DFT results

Task: estimate the optB88-vdW//r2SCAN+rVV10 result for the reaction Ru(cymene)(chd) → C16H21Ru* + H* (by C-H scission; Ru(cymene)(chd) = (1,3-cyclohexadiene)(p-cymene)ruthenium) at a full inhibitor layer of bis(dimethylamino)dimethylsilane (bound by SiMe2(NMe2)2 → SiC6H17N2* + ½ H2; 1.9 per nm²), less one molecule per cell, on clean (0001) facet of Ru (supercell area of 1.57 nm²) (remark: not checked against measurements; a spectator ligand has slipped on or left its metal).
Answer: reaction energy from the separated reactants to the adsorbed products -1.74 eV

Task: estimate the r²SCAN result for a Zn atom (bonded to 4 O; 2.23 Å from the defect) at an O vacancy holding one H (charge -1; as H on metal; the missing O was bonded to 2 In, 1 Ga and 1 Zn; nearest metals In at 1.6 Å, In at 2.0 Å, Zn at 2.2 Å, Ga at 3.3 Å and Ga at 3.4 Å) in InGaZnO4 with an amorphous structure (remark: not checked against measurements; a learned potential made the glass; metals trap two of the electrons, and in HSE06 such forms are almost never as stable as charge +1; without the cell's charged background, about 0.2 eV higher per unit of positive charge; with the core hole its sign may differ).
Answer: initial-state contribution to the Zn 1s binding energy shift from the average over Zn atoms in the defect-free film 0.05 eV and Zn 1s binding energy shift in the initial-state approximation, relative to the same atom without the defect 0.27 eV